First-principles data

Compound & Functional & Remark & Shortest distance to an Au atom at the most stable adsorption site [Å] & Adatom height at the lowest-energy site, relative to the outermost atom of the clean surface [Å] & Bader charge in the most favourable adsorption site [e] & Absolute value of the Hirshfeld-projected spin moment on the adatom, most stable site [Bohr magnetons] & Relative energy of the hcp site with respect to the fcc site [eV] \\
\hline
single Co adatom on the Au(111) surface & r2SCAN+rVV10 & - & 2.50 & 1.75 & 0.50 & 2.16 & 0.024 \\
single Mo adatom on Ru(0001) covered by one pseudomorphic Au layer & r2SCAN+rVV10 & the added element's arrangement is assumed & 2.80 & 2.30 & 0.60 & 4.48 & 0.014 \\